1. C (Fd-3m), As on C's site next to interstitial H, net spin 1 μB at charge +1 and 0 μB at charge 0, in a metastable form at charge 0: r2SCAN (remark: the pair isn't bound at some charges; this method missed its lab check) transition level above valence band (+1/0) 2.25 eV, transition level below conduction band (+1/0) 2.11 eV
2. a-Ta₂O₅ (4.7 OH/nm²), C atom (in C8H19N2Ta; bonded to N and 3 C) of the adsorbed product of the step O-H* + O-Ta(NtBu)(NEt2)2* → (O)2Ta(NtBu)(NEt2)* + HNEt2 (earlier: Ta(NtBu)(NEt2)3 binds at O-H and loses NEt2 as HNEt2), coverage = 0.79/nm2: PBEsol ΔSCF on r²SCAN+rVV10 geometries (remark: not checked against measurements; one small patch, and a learned potential made the glass; the surface is metastable, as it has a lower form; the product may have lower forms) core-level C 1s binding-energy shift (relative to C bonded to N and 3 C in gaseous Ta(NtBu)(NEt2)3) -0.70 eV
3. O_i near the SiO₂/4H-SiC interface, polar (0001) and (000-1) faces, 0.7 Å into the amorphous SiO2 from interface 1, the Si face, (0001), of 4H-SiC against SiO2, bonded to 1 C + 1 Si at charge +2, bonded to 1 Si at charge -2: TASK (remark: one site in one model; one charge is only metastable; the same calculation in HSE06 missed its lab check) transition level above valence band of 4H-SiC (0/-1) 3.23 eV, transition level above valence band of 4H-SiC (0/-2) 3.12 eV, transition level above valence band of 4H-SiC (-1/-2) 3.01 eV
4. hydroxylated rutile SnO2(110), with 4.7 terminal OH and 4.7 bridging OH per nm², reaction O-H* + SnMe(NMe2)3 → O-Sn(NMe2)3* + CH4 (first ligand exchange), 1.29 nm² cell: transition-state theory on HSE06-D3(BJ)//r²SCAN+rVV10 (remark: r2SCAN+rVV10 missed its lab check on barriers; a barrierless path may exist; a lower path may exist; charge probably enters the slab's conduction band, so it's sensitive to the k-mesh and method; sensitive to the slab's thickness) log10 of the rate constant of crossing the barrier in s⁻¹ (from the adsorbed state, 100 °C) -5.4, log10 of the rate constant of crossing the barrier in s⁻¹ (from the adsorbed state, 200 °C) -1.6, log10 of the rate constant of crossing the barrier in s⁻¹ (from the adsorbed state, 300 °C) 0.8, log10 of the rate constant of crossing the barrier in s⁻¹ (from the adsorbed state, 400 °C) 2.5
5. Si self-diffusion along the Σ19 (331)[1-10] symmetric tilt grain boundary in diamond-cubic Si, charge 0: HSE06 (remark: not checked against measurements) activation energy including any defect formation (along [1-10]) 3.19 eV, activation energy including any defect formation (along [11-6]) 4.30 eV
6. SiH₃SiH₂SiH₂(ads) on TaSi₂(10-12) (Si-term., 7.9 CH₃O/nm² preadsorbed), surface cell area 1.53 nm²: optB88-vdW//rev-vdW-DF2 (remark: the same calculation in rev-vdW-DF2 missed its lab check on clean surfaces; the surface itself rearranges; the layer rearranges into a lower form than its reference; an adsorbed state may be short-lived; the layer has a lower arrangement that the search missed; the search may have missed a lower arrangement of the layer; may include a further rebuilding of the surface) change in adsorption energy from the clean surface (positive if weaker) 1.11 eV
7. an O vacancy in amorphous In-Ga oxide (In:Ga = 3:1), 180-atom sample no. 2: DD-PBE0 + transition-state theory with r²SCAN prefactors (remark: a learned potential made the glass; not checked against measurements) log10 of the diffusivity's Arrhenius prefactor in cm²/s (charge +2, 100 to 400 °C) -0.5
8. α-aluminium oxide, Cr(Al) center, charge +2, spin 1/2, about C1 symmetry, nucleus: O with 1 Cr at 1.82 Å and 3 Al at 1.92 to 2.07 Å, 1.82 Å from the atom with the most spin: DD-PBE0 on HSE06 geometries (remark: the sign means little, as η is near 1) quadrupole coupling eQVzz/h of ¹⁷O 4.09 MHz
9. (CH₃)₂NNH₂* → CH₃N(CH₂)NH₂* + H* on Rh(111) already carrying 3.0 × 10¹⁴ PF₃/cm², surface cell area 1.01 nm²: harmonic transition-state theory on rev-vdW-DF2 (remark: this method missed its lab check on clean surfaces' barriers; the barrier may be too high, as the path starts above the reactants' lowest state; the layer rearranges into a higher form than its reference, and a lower one may exist; any barrier to entering the layer is left out; may be too fast, as any rise to the separated fragments isn't counted) log10 of the reaction probability per collision from the gas (300 °C, if the layer doesn't block it) 0.0
10. otherwise clean (110)-oriented GaSb surface, reaction AsHC(CH3)3* → AsH* + H* + CH2C(CH3)2(g) (β-hydride elimination; the group's β H atom goes to a surface Sb atom that is three or more bonds from its site) at two bonded surface atoms (Ga-AsHC(CH3)3 and Sb-H), 1.58 nm² surface cell: r²SCAN+rVV10 (remark: not checked against measurements) reaction energy (to the separated products) 2.37 eV
11. CH₃OH(a) → CH₃(a) + OH(a) on chlorine-precovered ruthenium (0001) at 5.9 Cl nm⁻², surface cell area 1.02 nm²: rev-vdW-DF2 C-O distance in the transition state (breaking bond) 2.09 Å, magnitude of the transition state's imaginary frequency (rigid slab) 478 cm-1, net Bader charge on the adsorbate in the transition state -0.19 e, zero-point correction to the forward barrier -0.14 eV
12. (0001) surface of β-Si₃N₄ bearing 6.0 NH₂ and 6.0 NH per square nanometer, band of the wag of NH2 bonded to Hf (mixed with the torsion of NH2 bonded to Hf; the lower in wavenumber of 2 such; one mode per cell) at the reacting site after the step N-Hf(NH2)(NMe2)2* + NH3 → N-Hf(NH2)2(NMe2)* + HNMe2 (earlier: Hf(NMe2)4 binds at N-H and loses NMe2 as HNMe2, then NH3 replaces the grafted group's NMe2 with NH2, releasing HNMe2), cell area 1.5 nm²: rev-vdW-DF2 (remark: not checked against measurements; the product may have lower forms; less sure, as it couples to atoms that were held) infrared intensity (per cell, field normal to the surface) 2.6 km/mol